With r2SCAN meta-GGA, we obtain for Ru migration by the vacancy mechanism in Ni2Si (space group Pnma) (on Ni's site, paired with a vacancy of Ni, axes b < a < c) a q<sub>Bader</sub>(Ru) at the transition state of -0.84 e, a transition-state ruthenium magnetic moment of 0 μ_B, a transition-state relaxation volume of 1.3 Å³, a shortest Ru-Si interatomic distance at the saddle point of 2.27 angstrom and a shortest Ru-Ni interatomic distance at the saddle point of 2.57 angstrom.
With RPBE, we obtain for a single W atom adsorbed on Zn(0001) (remark: the same calculation in r2SCAN+rVV10 missed its lab check on barriers) a hopping diffusion barrier E<sub>hop</sub> along the lowest-barrier direction of 1.026 eV.
Calculations on an In atom (neighbours O at 2.12, 2.13, 2.17, 2.17, 2.19 and 2.61 Å; nearest metal Ga at 3.04 Å; 4.5 Å from the defect) at an O vacancy with one H 2.0 Å away (charge 0; as H on metal; the missing O was bonded to 1 In, 1 Ga and 1 Zn; the metals nearest to the vacant site are Ga at 1.7 Å, In at 2.3 Å, Zn at 2.6 Å, Zn at 2.9 Å and Ga at 3.4 Å) in amorphous In-Ga-Zn oxide (In:Ga:Zn = 2:1:1) with r2SCAN meta-GGA (remark: not checked against measurements; a learned potential made the glass; this method's Ga and In couplings were 30 to 70% too small in two measured radicals; the isotropic part lacks core polarization; this form is never the stable one in HSE06) yield a ¹¹⁵In Fermi contact hyperfine coupling of 35.7 MHz, a principal hyperfine parameter A<sub>ii</sub> of ¹¹⁵In (smallest in magnitude) of 34.9 MHz, an intermediate-magnitude principal value of the ¹¹⁵In hyperfine tensor of 35.0 MHz and a largest-magnitude principal value of the ¹¹⁵In hyperfine tensor of 37.2 MHz.
Calculations on the reaction Cu(Me-amd)* + H* → Cu* + HMe-amd* on Al/Cu-terminated η2-CuAl(001) (axes b < c < a) (HMe-amd: N,N'-dimethylacetamidine, Me-amd: N,N'-dimethylacetamidinate) with r²SCAN+rVV10//rev-vdW-DF2 (remark: the same calculation in rev-vdW-DF2 missed its lab check; the saddle is only one stage's, and another may be higher; DFT didn't follow the whole path) yield an E<sub>a</sub> relative to separately adsorbed reactants of 1.58 eV.
With RPBE on r²SCAN geometries, we obtain for Os in solid solution in NiSi<sub>2</sub> (space group Fm-3m, No. 225) (rich limits set by the pure elements or spontaneous vacancies, ignoring other compounds) (remark: not checked against measurements) an activation energy for interstitial diffusion at equilibrium under Ni-rich conditions, referenced to the most stable site of 4.63 eV and an activation energy for interstitial diffusion at equilibrium under Si-rich conditions, referenced to the most stable site of 5.57 eV.
Calculations on an In atom (bonded to 5 O; 2.96 Å from the defect) at interstitial H (charge -1; as a hydroxyl; nearest metals Zn at 2.4 Å, In at 2.5 Å, Zn at 2.8 Å, Zn at 2.8 Å and Zn at 2.9 Å) in amorphous ternary oxide containing indium and zinc in a mole ratio of 2 to 1 with r2SCAN meta-GGA (remark: not checked against measurements; a learned potential made the glass; it may ionize in a larger cell; metals trap two of the electrons, and in HSE06 such forms are almost never as stable as charge +1; includes a lasting rearrangement of the glass; without the cell's charged background, about 0.2 eV higher per unit of positive charge; with the core hole its sign may differ) yield an initial-state In 1s core-level shift (CLS) from the mean In binding energy in the defect-free film of -0.10 eV and an initial-state In 1s core-level binding energy shift relative to the same atom in the defect-free structure of 0.23 eV.
Calculations on Sc(Me-amd)3 adsorbed on Al/Sc-terminated Al3Sc(111) precovered with 3.4 C2H5 per nm² (2.03 nm² cell, Me-amd: N,N'-dimethylacetamidinate) with r²SCAN+rVV10//rev-vdW-DF2 (remark: the same calculation in rev-vdW-DF2 missed its lab check on clean surfaces) yield an E<sub>ad</sub> (negative = bound) of -1.43 eV and a ΔE<sub>ads</sub> relative to the clean surface (positive = weaker adsorption) of 1.29 eV.
With r2SCAN meta-GGA, we obtain for substitutional Y in cubic diamond (C) (charge +1) (remark: rough, as its electronic state depends on the k-points; its structure depends on the supercell's size) a nearest-neighbor Y–C distance of 1.91 angstrom, a distance from Y to each of its 2nd to 3rd closest C neighbors of 1.99 angstrom and an Y–C distance (4th nearest C atom) of 2.01 angstrom.
With DFT (PBEsol), we obtain for the band of the Mo-O stretch of O bonded to Hf and Mo (one mode per cell) at the reacting site before the step O-H* + O-MoO2Cl* → (O)2MoO2* + HCl (earlier: MoO2Cl2 binds at O-H and loses Cl as HCl) on hydroxylated monoclinic HfO2(001), with 7.6 bridging OH per nm² (1.1 nm² cell) an average length of the stretching bonds of 1.755 angstrom.
With RPBE//rev-vdW-DF2, we obtain for the surface reaction H<sub>2</sub>O_ads → OH_ads + H_ads on Ru(0001) with 2.0 × 10¹⁴ cm⁻² of preadsorbed CH<sub>2</sub>CHCHCH<sub>2</sub> (1.02 nm² cell) an activation barrier relative to the adsorbed reactant of 0.74 eV, an E<sub>a</sub> of the reverse step, with the products adsorbed apart as the reference of 1.01 eV and a change in transition-state energy from the clean surface, with both energies relative to the gas of 0.03 eV.
With r²SCAN with semicore states, we obtain for a Zn atom (bonded to 4 O at 1.92 to 2.08 Å) in amorphous Ga-Zn oxide (Ga:Zn = 1:1) (defect-free, quenched sample 4) (remark: such values missed their lab check; a learned potential made the glass) a ⁶⁷Zn NMR quadrupolar coupling parameter C_Q of 24.8 MHz.
Calculations on tetragonal (P42/nmc) ZrO2 with Al on 6.25% of the cation sites and compensating vacancies on 1.56% of the O sites, with the dopants filling adjacent cation planes in turn, normal to the polar phase's b axis (stress-free, Zr30Al2O63 cell) with DFT (PBEsol) (remark: the same calculation in r2SCAN+rVV10 missed its lab check) yield an energy relative to the polar orthorhombic Pca2_1 phase of -21.5 meV per formula unit.
Calculations on a single S atom inserted into amorphous WSi<sub>2</sub> (in one cell, at the most stable site, with nearby atoms Si 2.19, Si 2.36, Si 2.36, W 2.47 Å away, without zero-point energy) with PBEsol on rescaled r²SCAN geometries (remark: not checked against measurements; a most stable site has a host atom moved to another place, and a lower one may have been missed; a learned potential made the glass) yield an E<sub>sol</sub> (most stable site, per atom, vs. triplet S<sub>2</sub> gas) of -1.19 eV.
Calculations on a hexagonal wurtzite ZnO(0001) slab between the N-terminated (111) surfaces of two TiN electrodes shorted together (8 cation planes thick, rock-salt TiN strained to fit the film, single domain) with PBEsol on r²SCAN+rVV10 geometries (remark: not checked against measurements; an electrode reconstructed; an interface reacted; a band edge may be pinned at the Fermi level) yield a normal component of the electric field within the film (negative if directed against the polarisation) of -1.7 MV/cm.
Calculations on a single Pd adatom on clean AlN(10-10) with HSE06//r²SCAN+rVV10 (remark: the same calculation in r2SCAN+rVV10 missed its lab check on barriers) yield a hopping diffusion barrier E<sub>hop</sub> along the lowest-barrier direction of 0.518 eV and a second-lowest directional hopping barrier for surface diffusion of 0.781 eV.
With r²SCAN with semicore states, we obtain for an O atom (bonded to 3 In and 1 Zn at 2.05 to 2.23 Å) (the higher in coupling of 2 such) in amorphous ternary oxide containing indium and zinc in a mole ratio of 5 to 1 (defect-free, quenched sample 7) (remark: such values missed their lab check; a learned potential made the glass) a ¹⁷O quadrupole coupling constant (C_Q) of -1.75 MHz.
Calculations on substitutional Al next to substitutional Al in Si (net spin 1 μB at charge -1 and 0 μB at charge -2) with DD-r²SCAN (remark: the pair isn't bound at some charges; such values missed their lab check) yield a PL FWHM (0 K, hole capture, initial charge -2) of 0.17 eV.
With LAK with a full core hole on r²SCAN geometries, we obtain for the mean spectrum of 8 random O atoms in amorphous mixed oxide of indium, gallium and zinc in the atomic proportions 2:3:1 (defect-free, quenched sample 4, 1 eV broadening, energy scale calibrated to ZnO's measured peak) (remark: such values missed their lab check; a learned potential made the glass) a X-ray absorption onset E<sub>onset</sub> at the O K edge (0.25 Mb criterion) of 532.09 eV, a normalized first moment of the O K-edge XAS spectrum over 528–548 eV of 538.55 eV, an O K-edge NEXAFS peak position (1st of 2) of 533.6 eV and an E<sub>peak</sub> (O K-edge XAS, 2nd of 2 peaks) of 536.4 eV.
Calculations on an O atom (bonded to 4 Zn at 1.96 to 2.02 Å) in amorphous ternary oxide containing gallium and zinc in a mole ratio of 1 to 5 (defect-free, quenched sample 7) with LAK on r²SCAN geometries (remark: such values missed their lab check; a learned potential made the glass) yield a ¹⁷O quadrupole coupling constant (C_Q) of -2.37 MHz.
Calculations on the reaction GeH4(g) → GeH3* + H* (dissociative adsorption) at two neighbouring atoms of a step's edge (bare C and bare C) on otherwise H-covered 4H-SiC(0001) with bilayer steps (2.62 nm² cell) with r²SCAN+rVV10 (remark: its electronic state is in doubt; the saddle covers only part of the step) yield a TS distance between the Ge and C atoms that become bonded of 4.39 angstrom, a TS distance between the H and C atoms that become bonded of 1.68 angstrom, a TS bond length of the Ge–H bond that is cleaved of 1.63 angstrom and a ν<sub>i</sub>(TS), lower bound of 429 1/cm.
With r2SCAN meta-GGA, we obtain for amorphous Ni<sub>50</sub>Ta<sub>50</sub> with one added Ni atom (relaxed from the largest voids, mean over sites) (remark: this method missed its lab check; a learned potential made the glass; other atoms move most in some hops; single hops understate the barrier to diffusion) a lowest single-hop migration barrier of 1.37 eV.
With transition-state theory with Eckart tunneling on r²SCAN-D4//ωB97X-D3(BJ), we obtain for the gas-phase protolysis Rh(CH2CHCH2)(CO)2 + CH3C(O)OH → Rh(CH3C(O)O)(CO)2 + CH3CHCH2 (remark: the same calculation in ωB97M-V missed its lab check on rates; part of the path wasn't followed, so the barrier may be higher) a log10 k at 100 °C (high-pressure limit, k in cm³ molecule⁻¹ s⁻¹) of -19.9, a log10 k at 200 °C (high-pressure limit, k in cm³ molecule⁻¹ s⁻¹) of -19.0, a log10 k at 300 °C (high-pressure limit, k in cm³ molecule⁻¹ s⁻¹) of -18.4 and a log10 k at 400 °C (high-pressure limit, k in cm³ molecule⁻¹ s⁻¹) of -17.9.
Calculations on a Pd-on-Zn substitution in ZnO (charge +2, spin 1, about C3v symmetry, nucleus: Zn with 4 O at 1.92 to 2.06 Å, 3.02 Å from the atom with the most spin, mean of 3 alike) with HSE06 hybrid DFT (remark: the isotropic part lacks core polarization) yield a ⁶⁷Zn HFC tensor eigenvalue of least magnitude of -2.66 MHz, an intermediate-magnitude principal value of the ⁶⁷Zn hyperfine tensor of -2.79 MHz and a ⁶⁷Zn principal hyperfine coupling constant (largest in magnitude) of -2.90 MHz.
With HSE06 on r²SCAN+rVV10 geometries, we obtain for a free-standing (100) film of 6 cation layers cut from non-polar orthorhombic (Pbcn) ZrO2 (indexed on a 5.0 × 5.6 × 5.2 Å cell, with 1 × (O replaced by 2 F) on each face per 29 Å² cell) (remark: this method missed its lab check; the Pbcn crystal isn't quite a minimum; the k-mesh can miss a band edge) an average bulk-referenced IP of the two surfaces of 9.86 eV.